{"formula": "C15H19NO2", "sg": "P-1, no. 2", "xc": "r²SCAN+rVV10", "distance between the nearest carbon and hydrogen atoms [Å]": 1.08, "distance between the nearest carbon and oxygen atoms [Å]": 1.23, "distance between the nearest carbon and nitrogen atoms [Å]": 1.36}
{"formula": "CuC4N10H10Br2", "sg": "P-1, no. 2", "xc": "r²SCAN+rVV10", "site-averaged Cu spin moment (incl. induced contributions) [Bohr magnetons]": 1}
{"formula": "CaNiAl3", "sg": "P2_1/m, no. 11", "xc": "r²SCAN", "reflectivity for light of wavelength 450 nm [%]": 52, "reflectivity for light of wavelength 550 nm [%]": 56, "reflectivity for light of wavelength 633 nm [%]": 56, "reflectivity for light of wavelength 650 nm [%]": 56}
{"formula": "EuMn2O3", "sg": "P-3m1, no. 164", "xc": "r²SCAN+U", "cell volume per atom [Å³/atom]": 13}
{"formula": "CoNi2", "sg": "Pm, no. 6", "xc": "r²SCAN", "N_3d(E_F) of Co in states/(eV·Co atom)": 1.05, "N_3d(E_F) of Ni in states/(eV·Ni atom)": 1.04}
{"formula": "NiRh6Ga", "sg": "C2/m, no. 12", "xc": "r²SCAN", "volume dependence of the magnetic moment, ∂ln m/∂ln V": 2.60, "bulk modulus under hydrostatic loading [GPa]": 247}
{"formula": "CaAg8", "sg": "I4/mmm, no. 139", "xc": "r²SCAN", "cell volume per atom [Å³/atom]": 19}
{"formula": "RhIr2Ga4", "sg": "I4/mmm, no. 139", "xc": "r²SCAN", "interband contribution to ε_2 at 3 eV": 9.8, "interband contribution to ε_2 at 5 eV": 5.9}